compound  symmetry  case  experiment  theory  remark  result
Zn2SrN2  P2/m, monoclinic  -  -  GGA-PBEsol  -  cell volume per atom 15 Å3/atom
ordered Zr0.5Ti0.5O2  I41/a, tetragonal  (001) face, 5.2 Å film  -  GGA-PBE  doubtful: it includes the strain energy of another functional's geometry  specific surface energy 0.8 J m-2
WGeSi  I4mm  (110) surface, 4.6 Å film  -  rev-vdW-DF2  -  electron work function 4.7 eV
TiCsI3  Pm-3m, cubic  -  -  SevenNet-l3i5 (machine-learned potential)  -  cell volume per atom 40 Å3/atom
GeSi2O6  C2, monoclinic  -  -  GGA-PBE  -  cell volume per atom 14 Å3/atom
MgAg2  Immm  (001) surface, 4.4 Å film  -  DFT-LDA  -  electron work function 4.5 eV
3C-SiC  F-43m, cubic  (110) face, 7.7 Å film, hydrogen-capped  -  PBE+D3(BJ)  -  valence band maximum below the vacuum level 5.1 eV
ordered Hf0.5Ti0.5VO4  Pm, monoclinic  -  -  GGA-PBEsol  -  unit-cell edge length a 5.850 Å; b 3.795 Å; lattice constant c 8.966 Å; β (conventional cell) 90.66 degrees
ordered W0.5Mo0.5  Cmmm, orthorhombic  (010) face, 11.2 Å film  -  PW91  -  electron work function 4.6 eV
AlGaInN3  P21, monoclinic  (100) face, 4.9 Å film  -  GGA-PBEsol  -  ⟨d_NN⟩ 1.907 Å; vertical distance between the film's topmost and bottommost nuclei 3.164 Å; separation of the closest pair of atoms 1.845 Å
H2Al2SO3  -  neutral missing O atom (site 3 of 3) in a sheet, 32-atom cell, from the pure elements  -  vdW-DF-C09  doubtful: it includes the strain energy of another functional's geometry  ΔE_f 4.5 eV
CaSrAsI  Pmm2, orthorhombic  substitutional Ag impurity at the Ca site, under +1% of biaxial strain in the (001) plane (on the ordered crystal's own axes), 12.5% Ag  -  GGA-PBEsol  doubtful: the moment doesn't fit the electron count, so bands are partly filled on this k-mesh  M_tot per cell 0.750 μB; largest single-site spin moment (m_max) 0.093 μB
Hf2CN  Pmmn, orthorhombic  (010) face, 6.9 Å film  -  r²SCAN  -  electron work function 2.8 eV
ZrTiPTe2  -  neutral missing Te atom (next to 3 Ti) in a sheet, 35-atom cell  -  GGA-PBEsol  doubtful  electron work function 5.0 eV
Zr3Cu3PdSi2  P-62m  -  -  SevenNet-l3i5 (machine-learned potential)  -  E_f -0.6 eV/atom
Cd2SiMoO7  Cm  -  -  GGA-PBE  -  calculated widest band gap in the vicinity of the Fermi level 2.304 eV; calculated ε(lowest unoccupied) − ε(highest occupied) 2.304 eV
Ti4CN3  Pm-3m, cubic  -  -  PET-OMAD-S (machine-learned potential)  -  E_f -1.7 eV/atom
ordered Hf0.5Zr0.5CuSi2  P4mm, tetragonal  neutral missing Si atom (site 3 of 3), 32-atom cell  -  GGA-PBE  -  density of states within about 0.4 eV of the Fermi energy 0.393 states/eV per atom
ordered In0.25Ga0.75N  Cm, monoclinic  -  -  r²SCAN  -  average nearest-neighbor distance around In (CN = 4) 2.123 Å
Sn4Ni3  C2/m, monoclinic  (110) face, 11.6 Å film  -  GGA-PBE  -  electron work function 4.4 eV
HgSnSe2  Cm, monoclinic  -  -  PBE+D3(BJ)  doubtful: the gap is so narrow that the bands may be crossed or inverted  calculated band gap E_g 0.0 eV
Si2CGe  Pmm2, orthorhombic  neutral C antisite on the Si site (next to 2 Ge and 2 Si), 32-atom cell  -  DFT-LDA  -  density of states within about 0.4 eV of the Fermi energy 0.101 states/eV per atom
H2CoO2  C2/m, monoclinic  -  -  r2SCAN+rVV10  -  largest single-site spin moment (m_max) 2.583 μB
In3PAs2  C2, monoclinic  (100) face, 6.3 Å film  -  DFT-LDA  -  ⟨d_NN⟩ 2.546 Å; vertical distance between the film's topmost and bottommost nuclei 4.799 Å; separation of the closest pair of atoms 2.496 Å
A15 V3Si  Pm-3n  Fe substituting for V, 1 in 24  -  r2SCAN+rVV10  -  density of states within about 0.4 eV of the Fermi energy 1.073 states/eV per atom
SnGe4Se2Te3  Cm  (010) surface, 8.2 Å film  -  HSE06@PBE  -  calculated band gap E_g 1.0 eV
corundum-type Ga2O3  -  substitutional Sn impurity at the Ga site, 1 in 16  -  PET-OMAD-S (machine-learned potential)  -  energy of substitution 1.7 eV
HfSrO3  Imma, orthorhombic  -  HfSrO3 (monoclinic): formation enthalpy = -1827 kJ/mol  MS2  doubtful: it includes the strain energy of another functional's geometry  E_f -3.6 eV/atom
Si3Ge2Sn  P3m1, trigonal  substitutional In impurity at the Si site (next to 1 Ge and 3 Si), 1 in 12  -  TPSS  -  calculated ε(lowest unoccupied) − ε(highest occupied) 0.000 eV
GdInO3  C2/m  -  -  GGA-PBE  -  unit-cell edge length a 12.40 Å; b 3.438 Å; lattice constant c 7.278 Å; density 7.107 g/cc; ⟨d_NN⟩ 2.175 Å; β (conventional cell) 105.4 degrees
CoIrSi2  P21, monoclinic  (001) face, 13.7 Å film  -  PET-OMat-S (machine-learned potential)  -  specific surface energy 1.4 J m-2
rock-salt NiH  -  (001) face, 7.4 Å film  -  GGA-PBE  doubtful  density of states within about 0.2 eV of the Fermi energy 0.540 states/eV per atom